crystal & system & functional & remark & result \\
\hline
Cu at the Σ13 (510)[001] symmetric tilt grain boundary in bcc Mo & one solute atom per 0.76 nm² & RPBE & only its sign in r2SCAN was checked against measurements & Rice-Wang strengthening energy per solute atom (positive = strengthening, negative = embrittling), solute in its most stable site on either fracture surface -0.96 eV \\
Co in hcp Ru at the symmetric tilt grain boundary with boundary plane (11$\bar{2}$3) and rotation axis [1$\bar{1}$00] & one solute atom per 0.83 nm² & DFT (r2SCAN) & only its sign was checked against measurements; the host has moments that may be an artifact & Rice-Wang change in work of separation per solute atom, solute left in its as-cleaved position (negative if embrittling) -0.40 eV; change in the Griffith work of interfacial separation due to the solute (solute left at the site where cleavage finds it) -0.08 J m⁻² \\
Cu Σ5 (001) twist GB (fcc) with In & one solute atom per 0.64 nm² & RPBE & only its sign in r2SCAN was checked against measurements & Rice-Wang strengthening energy per solute atom (positive = strengthening, negative = embrittling), solute in its most stable site on either fracture surface -0.44 eV \\
Ru-site Co at the [1$\bar{1}$0] symmetric tilt Σ3 (111) grain boundary in CsCl-type RuAl & one solute atom per 0.62 nm² & DFT (r2SCAN) & not checked against measurements; the fracture surfaces are metastable & Rice-Wang strengthening energy per solute atom (positive = strengthening, negative = embrittling), solute in its most stable site on either fracture surface -0.79 eV; areal change in separation energy caused by the solute, for the most favorable site on either fracture surface -0.21 J m⁻²; ΔE$_{seg}$,surf vs substitutional site in bulk RuAl, most stable site on either fracture surface, negative if bound -0.94 eV \\
sigma-5 (210)[001] symmetric tilt grain boundary in fcc Ir with W impurity & one solute atom per 0.83 nm² & RPBE & only its sign in r2SCAN was checked against measurements; the fracture surfaces are metastable & Rice-Wang strengthening energy per solute atom (positive = strengthening, negative = embrittling), solute in its most stable site on either fracture surface -0.12 eV \\
interstitial C at the Σ5 (310)[001] symmetric tilt grain boundary in CsCl-type NiAl & one solute atom per 0.78 nm² & RPBE & not checked against measurements & Rice-Wang change in work of separation per solute atom, solute left in its as-cleaved position (negative if embrittling) -0.25 eV \\